First-principles data

- Cu: LDA (VWN) electronic density of states near the Fermi level (within about 0.2 eV) 0.296 states/eV per atom, average Fermi velocity 10.98 10⁵ m/s
- Al2 Ga1 Ti3, (001)-oriented slab, t_film ≈ 14 Å, surface ∥ parent {101}_tet: DFT-PBE electronic density of states near the Fermi level (within about 0.2 eV) 1.095 states/eV per atom